Calculated properties

At the vdW-DF2 level, RuAl₂ in Cmcm, #63 shows a near-Fermi-level density of states (DOS, window half-width ≈ 0.2 eV) of 0.479 states/eV per atom, a Hill shear modulus of 73.32 GPa, a Young's modulus (Voigt–Reuss–Hill average) of 187.6 GPa, an energy per atom referenced to the Fddd structure of 88.42 meV per atom, a Hill-averaged Poisson ratio of 0.279 and a longitudinal sound speed in the polycrystalline material of 6.404 km/s.
At the r2SCAN+SOC level, Hf₂Ti₄NiSb in Pm, #6 (+1.6% equibiaxial strain in (100)) shows a near-Fermi-level density of states (DOS, window half-width ≈ 0.2 eV) of 0.956 states/eV per atom.
At the HISS level, La2Pd4Al3Si in P-4m2 (remark: doubtful) shows a near-Fermi-level density of states (DOS, window half-width ≈ 0.2 eV) of 0.447 states/eV per atom.
At the GGA-PBEsol level, TaCo₆Cu in P4/mmm, #123 (ε_[001] = +2%, uniaxial) shows a near-Fermi-level density of states (DOS, window half-width ≈ 0.2 eV) of 1.063 states/eV per atom, a near-E_F spin polarization of -82.45 %, a maximum site-projected spin moment of 1.690 Bohr magnetons, an energy relative to the unstrained structure of 2.552 meV per atom and a longitudinal stress in uniaxial tension (+) or compression (−) of 3.694 GPa.
At the HSE level, Mo₂RhAg₅ in Amm2, #38 shows a near-Fermi-level density of states (DOS, window half-width ≈ 0.2 eV) of 0.651 states/eV per atom.
At the revTPSS level, Au₂SnSb in P4/mmm, #123 shows a near-Fermi-level density of states (DOS, window half-width ≈ 0.2 eV) of 0.438 states/eV per atom and a mean carrier speed at the Fermi energy of 11.51 10⁵ m/s.
At the mTASK level, W₂Ir₃Co₃ in P6̄m2, #187 shows a near-Fermi-level density of states (DOS, window half-width ≈ 0.2 eV) of 0.430 states/eV per atom, a near-E_F spin polarization of -25.46 % and a maximum site-projected spin moment of 1.756 Bohr magnetons.
At the mBEEF level, Sr2IrPtSi2 in P-4m2 (+5.4% shear strain between [100] and [001]) shows a near-Fermi-level density of states (DOS, window half-width ≈ 0.2 eV) of 0.274 states/eV per atom, an energy relative to the unstrained structure of 4.002 meV per atom and a τ_shear of 0.931 GPa.
According to GGA-PBEsol, Fe₃CoPtNi₅ in Pm, #6 has a near-Fermi-level density of states (DOS, window half-width ≈ 0.2 eV) of 0.829 states/eV per atom, a near-E_F spin polarization of -57.96 % and a maximum site-projected spin moment of 2.742 Bohr magnetons.
At the LAK level, HfTaV2Ge2 in P4mm shows a near-Fermi-level density of states (DOS, window half-width ≈ 0.2 eV) of 0.352 states/eV per atom.
According to r²SCAN, V₃NP in I4/mcm, #140 (in the Cr₃NP lattice) has a near-Fermi-level density of states (DOS, window half-width ≈ 0.2 eV) of 0.773 states/eV per atom.
According to MVS, D022 VAl3 in I4/mmm (-1% biaxial strain in the (110) plane) has a near-Fermi-level density of states (DOS, window half-width ≈ 0.2 eV) of 0.226 states/eV per atom and a mean carrier speed at the Fermi energy of 2.240 10⁵ m/s.
According to HSE, In2SnN in P63/mmc has a near-Fermi-level density of states (DOS, window half-width ≈ 0.2 eV) of 0.408 states/eV per atom.
According to HSE, RbAuF₄ in P4/mmm, #123 has a near-Fermi-level density of states (DOS, window half-width ≈ 0.2 eV) of 0.091 states/eV per atom.
According to LDA, Ti₂VS₂Se₄ in P3m1, #156 has a near-Fermi-level density of states (DOS, window half-width ≈ 0.2 eV) of 0.482 states/eV per atom, a near-E_F spin polarization of -24.43 % and a maximum site-projected spin moment of 0.374 Bohr magnetons.
According to WC, W5Al2C3 in R-3m (-4.5% biaxial strain in the (11-20) plane) has a near-Fermi-level density of states (DOS, window half-width ≈ 0.2 eV) of 0.598 states/eV per atom.
According to r2SCAN+rVV10, Ti₂CoNiSi₂ in R3m, #160 (under biaxial strain of +3% in the (0001) plane, other dimensions fixed) (remark: doubtful: the average over energy may be far from the value at the Fermi level itself, and can even change the other way) has a near-Fermi-level density of states (DOS, window half-width ≈ 0.2 eV) of 0.671 states/eV per atom.
At the HSE level, BaPt₂P in I4₁/amd, #141 (+3% equibiaxial strain in (110)) shows a near-Fermi-level density of states (DOS, window half-width ≈ 0.2 eV) of 0.209 states/eV per atom, an energy relative to the unstrained structure of 15.44 meV per atom and a half-trace of the in-plane stress tensor (compression negative) of 3.212 GPa.
At the GGA-PBEsol level, PtZn₂Cu₄ in R3m, #160 shows a near-Fermi-level density of states (DOS, window half-width ≈ 0.2 eV) of 0.345 states/eV per atom.
At the SCAN level, Mo₄N₃ in I4/mmm, #139 shows a near-Fermi-level density of states (DOS, window half-width ≈ 0.2 eV) of 0.900 states/eV per atom.
According to MS2, Cr2TaMoC4 in Pmm2 (+1.5% uniaxial strain along [010]) has a near-Fermi-level density of states (DOS, window half-width ≈ 0.2 eV) of 0.479 states/eV per atom.
At the optB86b-vdW+SOC level, WNbPt₂ in Cmmm, #65 shows a near-Fermi-level density of states (DOS, window half-width ≈ 0.2 eV) of 0.763 states/eV per atom.
According to rMS-RPBEl, Ti4NbCo5 in P4/mmm (at 4 GPa) (remark: doubtful) has a near-Fermi-level density of states (DOS, window half-width ≈ 0.2 eV) of 0.734 states/eV per atom and a maximum site-projected spin moment of 1.124 Bohr magnetons.
According to GGA-PBEsol, WPd₆Ga in P4/mmm, #123 (-2% equibiaxial strain in (100)) has a near-Fermi-level density of states (DOS, window half-width ≈ 0.2 eV) of 0.680 states/eV per atom, an energy relative to the unstrained structure of 11.46 meV per atom and a half-trace of the in-plane stress tensor (compression negative) of -6.363 GPa.